DFT results

1. diamond (C), point defect Co_C, charge 0, spin 1/2, about C2v symmetry, nucleus: C with 4 C at 1.52 to 1.56 Å, 2.48 Å from the atom with the most spin, mean of 4 alike: r²SCAN on HSE06 geometries (remark: in a test radical the isotropic part was over 25% off the all-electron value) isotropic ¹³C hyperfine coupling a -7.98 MHz, axial ¹³C hyperfine coupling b (A∥ = a + 2b) 0.57 MHz
2. 4H-SiC, point defect Ta_Si, 4H polytype, charge -1, spin 1, on the quasi-cubic site of Si, about C3v symmetry, nucleus: C with 3 Si at 1.86 Å and 1 Ta at 2.21 Å, 2.21 Å from the atom with the most spin: HSE isotropic ¹³C hyperfine coupling a -13.2 MHz, axial ¹³C hyperfine coupling b (A∥ = a + 2b) -0.14 MHz, net spin on the atom (in its Voronoi cell) 0.046 electrons, net s spin on the atom (in its PAW sphere) -0.004 electrons, net p spin on the atom (in its PAW sphere) -0.012 electrons